{"formula": "ZrO₂ in non-crystalline form", "case": "reaction Zr-O + H2S → Zr-SH + H-O of one molecule with one Zr-O bond, at one 2.23 Å bond picked for a low transition state, with the attacked Zr bonded to 6 O, and the leaving O to 4 Zr at angles of 96°, 100° and 121° to the bond, before the molecule comes", "xc": "r2SCAN+rVV10", "remark": "a learned potential made the glass", "QTAIM charge of the attacked Zr center [e]": 2.66, "net Bader charge on the departing O [e]": -1.35}